First-principles data

compound; symmetry; case; method; result
SrZnAsH; P3m1; -; r2SCAN meta-GGA; maximum phonon frequency at Γ (simulation cell) 1239 cm^-1
AgBiO2; C2/m; -; r2SCAN meta-GGA; maximum phonon frequency at Γ (simulation cell) 590.1 cm^-1
Gd3ZrO; P-4m2, no. 115; uniaxial [001] strain of -4.5%, laterally clamped; MACE-MPA-0 (machine-learned potential); "maximum phonon frequency at Γ (simulation cell) 421.0 cm^-1; strain energy E_s 23.06 meV atom⁻¹; stress along the uniaxial loading direction (positive for tension) -7.477 GPa"
ordered Hf0.75Zr0.25S2; Pm, no. 6; -; HSE06+D3(BJ); "maximum phonon frequency at Γ (simulation cell) 359.3 cm^-1; HfS2–ZrS2 mixing energy (R-3m endmembers as reference) 0.392 meV atom⁻¹"
ordered BeSn0.5Ge0.5PAs; C2, no. 5; -; HSE06 hybrid DFT; "maximum phonon frequency at Γ (simulation cell) 580.9 cm^-1; BeSnPAs–BeGePAs mixing energy (I212121 endmembers as reference) 10.94 meV atom⁻¹"
NaZrRhSn; F-43m, no. 216; -; MACE-MPA-0 (machine-learned potential); maximum phonon frequency at Γ (simulation cell) 278.2 cm^-1
GaPTe3Se; P1, no. 1; -; HSE06 hybrid DFT; maximum phonon frequency at Γ (simulation cell) 421.5 cm^-1
Li3GaI4; I4/mmm, no. 139; -; PET-OMat-S (machine-learned potential); maximum phonon frequency at Γ (simulation cell) 247.2 cm^-1
Al3Pb; Pm-3m, no. 221; -; r2SCAN+rVV10; maximum phonon frequency at Γ (simulation cell) 213.3 cm^-1
Mg2NbN3; Cmcm, no. 63; -; DFT (PBEsol); maximum phonon frequency at Γ (simulation cell) 797.7 cm^-1
ordered CaAuAgSi0.5Ge1.5; C2, no. 5; -; PET-MAD-S 1.6 (machine-learned potential); "maximum phonon frequency at Γ (simulation cell) 359.4 cm^-1; CaAuAgGe2–CaAuAgSi2 mixing energy (I-4m2 endmembers as reference) 0.011 meV atom⁻¹"
Rb2NbF4; Fmmm, no. 69; -; PET-OMat-S (machine-learned potential); maximum phonon frequency at Γ (simulation cell) 494.4 cm^-1
PtGa2S4; C2/m; -; r2SCAN+rVV10; maximum phonon frequency at Γ (simulation cell) 392.6 cm^-1
ordered LaOBr0.5I0.5; P4mm, no. 99; -; HSE06 hybrid DFT; maximum phonon frequency at Γ (simulation cell) 532.8 cm^-1
InF; P4/nmm; -; vdW-DF-cx; maximum phonon frequency at Γ (simulation cell) 235.7 cm^-1
MgCd2HgO4; Cmmm; -; r2SCAN meta-GGA; maximum phonon frequency at Γ (simulation cell) 484.4 cm^-1
ordered In0.5Ga0.5Sb; Cm, no. 8; -; r2SCAN meta-GGA; maximum phonon frequency at Γ (simulation cell) 214.2 cm^-1
PtPdSi; P4/nmm, no. 129; -; PET-OMat-S (machine-learned potential); maximum phonon frequency at Γ (simulation cell) 462.5 cm^-1
Ti2MoPt; P4/mmm; -; MACE-MPA-0 (machine-learned potential); maximum phonon frequency at Γ (simulation cell) 273.2 cm^-1
ScClBr2; C2/m; -; HSE06+D3; maximum phonon frequency at Γ (simulation cell) 330.0 cm^-1
KAg2BiCl6; R-3, no. 148; -; r2SCAN meta-GGA; maximum phonon frequency at Γ (simulation cell) 245.7 cm^-1
ordered Ga0.75Al0.25As0.25Sb0.5P0.25; Pm, no. 6; -; DFT-LDA; "maximum phonon frequency at Γ (simulation cell) 411.4 cm^-1; Ga3AlAsSb3–Ga3AlAsP3 mixing energy (Pmm2 endmembers as reference) 16.39 meV atom⁻¹"
Li2CaLa3Co3Cu3; C2, no. 5; -; PET-OMat-S (machine-learned potential); maximum phonon frequency at Γ (simulation cell) 322.3 cm^-1
TaPd3Si2; P4/mmm, no. 123; -; PET-MAD-S 1.6 (machine-learned potential); maximum phonon frequency at Γ (simulation cell) 287.7 cm^-1